DFT-LDA gives skippenite (Bi2Se2Te) (R-3m) (uniaxial strain ∥ [11-20]: +1.6%, transverse dimensions constant) an energy relative to the unstrained cell of 2.037 meV/atom and a uniaxial stress, positive in tension of 1.380 GPa. MACE-MPA-0+D3(BJ) (machine-learned potential) predicts that Cs2SeBr6 (Fm-3m) (+2.4% uniaxial strain along [111], other dimensions held) has an energy relative to the unstrained cell of 1.335 meV/atom and a uniaxial stress, positive in tension of 0.487 GPa. PET-OMAD-S (machine-learned potential) gives HfZr3 (P6_3/mmc) ((0001)-plane biaxial strain: -0.8%) an energy relative to the unstrained cell of 1.332 meV/atom and a mean in-plane stress, positive in tension of -1.183 GPa. r²SCAN predicts that ScAl3C3 (P6_3/mmc) ((0001)-plane biaxial strain: +1.5%) has an energy relative to the unstrained cell of 7.295 meV/atom and a mean in-plane stress, positive in tension of 6.629 GPa. GFN1-xTB (tight binding) predicts that SnSi7 (Pm) ((001)-plane biaxial strain: -1%) has an energy relative to the unstrained cell of 1.764 meV/atom and a mean in-plane stress, positive in tension of -1.230 GPa. PET-OMAD-S (machine-learned potential) predicts that TeSe3 (P4/mmm) (+1.6% uniaxial strain along [001]) has an energy relative to the unstrained cell of 2.010 meV/atom and a uniaxial stress, positive in tension of 1.654 GPa. SevenNet-l3i5 (machine-learned potential) predicts that ScGaO3 (R32) (+2.4% biaxial strain in the (0001) plane) has an energy relative to the unstrained cell of 13.59 meV/atom and a mean in-plane stress, positive in tension of 8.075 GPa. MACE-MPA-0 (machine-learned potential) predicts that alpha-cesium tin iodide (Pm-3m) (uniaxial strain ∥ [111]: +2.4%, transverse dimensions constant) has an energy relative to the unstrained cell of 1.894 meV/atom and a uniaxial stress, positive in tension of 0.504 GPa. MACE-MPA-0 (machine-learned potential) predicts that MgCd3Te4 (P3m1) (uniaxial strain ε = +2% along [11-20]) has an energy relative to the unstrained cell of 1.407 meV/atom and a uniaxial stress, positive in tension of 0.620 GPa. GGA-PBE predicts that SrZrPt2Bi2 (R3m) ((0001)-plane biaxial strain: +2.25%) has an energy relative to the unstrained cell of 9.880 meV/atom and a mean in-plane stress, positive in tension of 2.755 GPa. PET-OMat-S (machine-learned potential) predicts that scheelite-type thorium germanate ((001)-plane biaxial strain: +1.5%) has an energy relative to the unstrained cell of 5.139 meV/atom and a mean in-plane stress, positive in tension of 4.170 GPa. MACE-MPA-0 (machine-learned potential) gives PbSnSTe (Pmm2) ((001)-plane biaxial strain: +3%) an energy relative to the unstrained cell of 11.57 meV/atom and a mean in-plane stress, positive in tension of 1.901 GPa. rigid-ion Morse (force field) gives MgZnO2 (Cm) ((001)-plane biaxial strain: +0.75%) an energy relative to the unstrained cell of 0.628 meV/atom and a mean in-plane stress, positive in tension of 1.122 GPa. rev-vdW-DF2 gives Hg3SO6 (P3121) (+2.4% biaxial strain in the (0001) plane) an energy relative to the unstrained cell of 7.535 meV/atom and a mean in-plane stress, positive in tension of 3.366 GPa. rigid-ion Morse (force field) predicts that SnSiO4 (Cmmm) ((001)-plane biaxial strain: -1.5%) has an energy relative to the unstrained cell of 7.144 meV/atom and a mean in-plane stress, positive in tension of -7.700 GPa. PET-OMat-S (machine-learned potential) gives PbSnSeTe (P4/mmm) ((001)-plane biaxial strain: +3.6%) an energy relative to the unstrained cell of 25.27 meV/atom and a mean in-plane stress, positive in tension of 3.205 GPa. DFT-LDA gives InGa4P4Sb (R3m) (uniaxial strain ε = +1% along [0001]) an energy relative to the unstrained cell of 0.964 meV/atom and a uniaxial stress, positive in tension of 1.351 GPa. PET-OMat-S (machine-learned potential) gives Pt6GaPb (P4/mmm) (+0.5% biaxial strain in the (100) plane) an energy relative to the unstrained cell of 0.325 meV/atom and a mean in-plane stress, positive in tension of 0.623 GPa. PET-OMat-S+D3(BJ) (machine-learned potential) gives Hf5S2Se8 (P-3m1) (+3% biaxial strain in the (0001) plane, other dimensions held) an energy relative to the unstrained cell of 19.18 meV/atom and a mean in-plane stress, positive in tension of 4.064 GPa. SevenNet-0 (machine-learned potential) predicts that Y3ScCu4 (Im-3m) ((111)-plane biaxial strain: +0.5%) has an energy relative to the unstrained cell of 0.323 meV/atom and a mean in-plane stress, positive in tension of 0.515 GPa. PET-OMAD-S (machine-learned potential) gives NbWC (P3m1) (uniaxial strain ∥ [11-20]: +1%, transverse dimensions constant) an energy relative to the unstrained cell of 1.555 meV/atom and a uniaxial stress, positive in tension of 3.938 GPa. non-SCC DFTB (tight binding) gives SiO2 (P6222) (+2.4% biaxial strain in the (0001) plane) an energy relative to the unstrained cell of 6.443 meV/atom and a mean in-plane stress, positive in tension of 3.313 GPa. PET-MAD-S 1.6 (machine-learned potential) gives Mg14SnSb (Amm2) ((001)-plane biaxial strain: -2.4%) (remark: doubtful: it relaxed to a cell whose proportions differ from the given one's by over 8%) an energy relative to the unstrained cell of 5.899 meV/atom and a mean in-plane stress, positive in tension of -1.783 GPa. GGA-PBE gives CsAuCuCl3 (Ama2) (+0.8% uniaxial strain along [100]) an energy relative to the unstrained cell of 0.084 meV/atom and a uniaxial stress, positive in tension of 0.102 GPa. SevenNet-0 (machine-learned potential) predicts that Hf2ZrTiN4 (C2/m) (under +1.5% shear between [001] and [010]) has an energy relative to the unstrained cell of 0.878 meV/atom and a shear stress of 1.647 GPa. r²SCAN predicts that Si2GeSn (R3m) (+2.4% uniaxial strain along [1-100]) has an energy relative to the unstrained cell of 5.113 meV/atom and a uniaxial stress, positive in tension of 2.835 GPa. DFT-LDA predicts that TlSe-type InGaSe2 (I4/mcm) (-3% biaxial strain in the (100) plane) has an energy relative to the unstrained cell of 11.97 meV/atom and a mean in-plane stress, positive in tension of -2.803 GPa. DFT-LDA gives InGaPAs (R3m) (-1.2% biaxial strain in the (0001) plane) an energy relative to the unstrained cell of 3.314 meV/atom and a mean in-plane stress, positive in tension of -1.830 GPa. GGA-PBEsol gives In4AlAs5 (Cm) (uniaxial strain ∥ [010]: +3%, transverse dimensions constant) an energy relative to the unstrained cell of 7.299 meV/atom and a uniaxial stress, positive in tension of 2.854 GPa. rigid-ion Morse (force field) predicts that titanium orthosilicate (C2) (+1.5% equibiaxial strain in (001), other strain components zero) has an energy relative to the unstrained cell of 6.872 meV/atom and a mean in-plane stress, positive in tension of 3.578 GPa. HSE gives GeScSb3S7 (P3m1) (-3% uniaxial strain along [0001]) (remark: doubtful: it includes the strain energy of another functional's geometry) an energy relative to the unstrained cell of 6.590 meV/atom. SevenNet-0 (machine-learned potential) gives 2H-indium arsenide ((0001)-plane biaxial strain: +0.5%) an energy relative to the unstrained cell of 0.321 meV/atom and a mean in-plane stress, positive in tension of 0.342 GPa.